## Ca2GeB2O7 [#113]
r2SCAN results
remark: signs depend on the cell's orientation
purely electronic Pockels coefficient r63: -0.01 pm/V
purely electronic Pockels coefficient r41: -0.01 pm/V

## Cr4AlAuS8 [#216]
r2SCAN results
average phonon frequency of the Au atoms: 62 cm^-1
average phonon frequency of the Al atoms: 307 cm^-1
average phonon frequency of the Cr atoms: 232 cm^-1
average phonon frequency of the S atoms: 278 cm^-1

## A15 Cr3Si
r2SCAN results
Cr RMS displacement per axis at 0 K: 0.036 Å
Si RMS displacement per axis at 0 K: 0.043 Å

## Ba7Nb(BO3)6 [R-3], at 300 K
r2SCAN results
frequency at 50% cumulative lattice thermal conductivity for 100 nm grains: 39 cm^-1
frequency at 90% cumulative lattice thermal conductivity for 100 nm grains: 186 cm^-1

## V5Rb3O14 [#157]
r2SCAN results
frequency of the highest polar LO mode: 1055 cm^-1

## Ga2Al2GeO8 [C2/m], at 300 K
r2SCAN results
100 × F_cubic/F_harmonic at classical thermal displacements: 13
four-phonon scattering as a percentage of all scattering of heat-carrying phonons: 5
coherence contribution to lattice thermal conductivity in percent: 3

## NiBa2Si3 [#189]
r2SCAN results
superconducting critical temperature T_c at μ* = 0.10: 0.39 K
superconducting critical temperature T_c at μ* = 0.16: 0.00 K

## jadeite (AlNaSi2O6), free holes
r2SCAN with spin–orbit coupling results
remark: The holes are so heavy that they may hop rather than move in bands, which the calculation assumes
S (900 K, doping 1e+18 cm⁻³): 890 μV K⁻¹
S (900 K, doping 1e+19 cm⁻³): 691 μV K⁻¹
S (900 K, doping 1e+20 cm⁻³): 493 μV K⁻¹
S (900 K, doping 1e+21 cm⁻³): 296 μV K⁻¹

## CsNO2 [#152]
HSE06 results
optical dielectric constant: 2.37
n: 1.54
n_max − n_min: 0.075
sub-bandgap reflectance: 0.045
clamped-ion polarisability: 6.00 Å³ per formula unit

## Ga5O7(OH) [P63mc], electrons
HSE06 with spin–orbit coupling results
S (600 K, doping 1e+18 cm⁻³): -421 μV K⁻¹
S (600 K, doping 1e+19 cm⁻³): -229 μV K⁻¹
S (600 K, doping 1e+20 cm⁻³): -77 μV K⁻¹

## CuS2O6F2 [#2]
r2SCAN+rVV10 results
remark: without LO-TO splitting
top zone-centre optical mode: 1288 cm^-1

## WO3 [#62]
r2SCAN results
shortest W–O bond length: 1.90 Å

## CdCu2GeSeS3 [#8]
r2SCAN results
vibrational contribution to the free energy at 50 K: 34 meV atom⁻¹
vibrational contribution to the free energy at 100 K: 29 meV atom⁻¹
vibrational contribution to the free energy at 200 K: 9 meV atom⁻¹
vibrational contribution to the free energy at 298 K: -21 meV atom⁻¹
vibrational contribution to the free energy at 600 K: -155 meV atom⁻¹
vibrational contribution to the free energy at 1000 K: -392 meV atom⁻¹

## GaMn2Ge [#107]
r2SCAN results
Mn RMS displacement per axis at 298 K: 0.080 Å
Ga RMS displacement per axis at 298 K: 0.088 Å
Ge RMS displacement per axis at 298 K: 0.086 Å

## ScMg2SbO6 [#146], CB electrons
HSE06 with spin–orbit coupling results
S (900 K, doping 1e+18 cm⁻³): -562 μV K⁻¹
S (900 K, doping 1e+19 cm⁻³): -366 μV K⁻¹
S (900 K, doping 1e+20 cm⁻³): -190 μV K⁻¹
S (900 K, doping 1e+21 cm⁻³): -106 μV K⁻¹

## MgSbAsO6 [#163]
r2SCAN results
average phonon frequency of the Mg atoms: 260 cm^-1
average phonon frequency of the Sb atoms: 244 cm^-1
average phonon frequency of the As atoms: 319 cm^-1
average phonon frequency of the O atoms: 507 cm^-1